Q: What does HSE06 give for YbH2 (Pnma) (remark: 4f levels left out)?
A: The computed band gap is 3.8 eV.